With r²SCAN, we obtain for Ca3Zn9In2Ga in Fmm2, orthorhombic an energy of formation of -0.28 eV/atom.
Calculations on SrCaCo4N4 in I422 with r²SCAN yield an energy of formation of -0.33 eV/atom.
With HSE06, we obtain for CaAg4Zn2 in I4/mmm (remark: doubtful: it includes the strain energy of another functional's geometry) an energy of formation of -0.17 eV/atom.
With PET-OMat-S (machine-learned potential), we obtain for Ni7Si3 in C2/m, monoclinic an energy of formation of -0.49 eV/atom.
With SOGGA, we obtain for MgNi5 in Cmmm, orthorhombic (remark: doubtful: it includes the strain energy of another functional's geometry) an energy of formation of -0.01 eV/atom.
With PET-OMat-S+D3(BJ) (machine-learned potential), we obtain for P2Se3 in C2/m, monoclinic an energy of formation of 0.02 eV/atom.
With PBEsol, we obtain for AgAuNi6In2 in Cm, monoclinic an energy of formation of 0.03 eV/atom.
Calculations on Mg3CuAl3Ge2 in P-62m, hexagonal with r2SCAN+D3(BJ) yield an energy of formation of -0.20 eV/atom.
Calculations on Cr3Ru in P4/mmm, tetragonal with r2SCAN+rVV10 (remark: doubtful: it includes the strain energy of another functional's geometry) yield an energy of formation of 0.12 eV/atom.
Calculations on ZrTi2MoZn2 in Cmmm with r²SCAN yield an energy of formation of -0.18 eV/atom.
With LDA, we obtain for CaMgZn2Al in I-4m2 (remark: doubtful: it includes the strain energy of another functional's geometry) an energy of formation of -0.23 eV/atom.
Calculations on Ca4GeTe4S in I4, tetragonal with r²SCAN yield an energy of formation of -1.58 eV/atom.
With HSE06, we obtain for Fe4AsP3Se4 in P1, triclinic an energy of formation of -0.06 eV/atom.
With r²SCAN, we obtain for TaRu5 in P-62m, hexagonal an energy of formation of -0.10 eV/atom.
Calculations on CaAg2ZnF8 in C2/m with r2SCAN+D3(BJ) yield an energy of formation of -2.28 eV/atom.
Calculations on Hf2TiSi2 in C2/m, monoclinic with r²SCAN yield an energy of formation of -0.72 eV/atom.